First-principles data

Formula; Symmetry; System; Method; Remark; Result
Ti; P63/mmc; Se on Ti's site at the I2 stacking fault on (0001); r2SCAN; this method probably overstates the magnetism; local magnetic moment on Se in the site adjacent to the fault plane 0.00 μB
SiC; F-43m; Se on Si's site at the antiphase boundary on (110), after sliding sideways from the ideal structure, charge 0; r2SCAN; the charge may not stay on the guest; magnetic moment of Se far from the fault 0.15 μB